Simulation summary

tetragonal Co2MnIn intermetallic [P4/mmm]
functional: DFT (r2SCAN)
imaginary part of the interband dielectric function at 0.5 eV: 47
imaginary part of the interband dielectric function at 0.75 eV: 35
imaginary part of the interband dielectric function at 1 eV: 29
imaginary part of the interband dielectric function at 1.25 eV: 26
imaginary part of the interband dielectric function at 1.5 eV: 22
imaginary part of the interband dielectric function at 2 eV: 15

MnPd5P [P4/mmm]
functional: DFT (r2SCAN)
imaginary part of the interband dielectric function at 3 eV: 13
imaginary part of the interband dielectric function at 5 eV: 5.8

LaMgGa4 [P6/mmm]
functional: DFT (r2SCAN)
imaginary part of the interband dielectric function at 3 eV: 17
imaginary part of the interband dielectric function at 5 eV: 7.2

orthorhombic AcRu2B2 (actinium ruthenium boride) [Fddd]
functional: DFT (r2SCAN)
imaginary part of the interband dielectric function at 3 eV: 14
imaginary part of the interband dielectric function at 5 eV: 9.4

Sr2Pd6AlSi [C2/m]
functional: DFT (r2SCAN)
imaginary part of the interband dielectric function at 0.5 eV: 44
imaginary part of the interband dielectric function at 0.75 eV: 34
imaginary part of the interband dielectric function at 1 eV: 22
imaginary part of the interband dielectric function at 1.25 eV: 18
imaginary part of the interband dielectric function at 1.5 eV: 17
imaginary part of the interband dielectric function at 2 eV: 16

orthorhombic Y6Ir5Cu intermetallic [Immm]
functional: DFT (r2SCAN)
imaginary part of the interband dielectric function at 0.5 eV: 105
imaginary part of the interband dielectric function at 0.75 eV: 70
imaginary part of the interband dielectric function at 1 eV: 44
imaginary part of the interband dielectric function at 1.25 eV: 27
imaginary part of the interband dielectric function at 1.5 eV: 17
imaginary part of the interband dielectric function at 2 eV: 10

tetragonal Y2RuIr3P4 (yttrium ruthenium iridium phosphide) [P-4m2]
functional: DFT (r2SCAN)
imaginary part of the interband dielectric function at 0.5 eV: 28
imaginary part of the interband dielectric function at 0.75 eV: 22
imaginary part of the interband dielectric function at 1 eV: 19
imaginary part of the interband dielectric function at 1.25 eV: 16
imaginary part of the interband dielectric function at 1.5 eV: 16
imaginary part of the interband dielectric function at 2 eV: 15

Y3NiAl [Pnma]
functional: DFT (r2SCAN)
imaginary part of the interband dielectric function at 0.5 eV: 53
imaginary part of the interband dielectric function at 0.75 eV: 48
imaginary part of the interband dielectric function at 1 eV: 46
imaginary part of the interband dielectric function at 1.25 eV: 32
imaginary part of the interband dielectric function at 1.5 eV: 23
imaginary part of the interband dielectric function at 2 eV: 16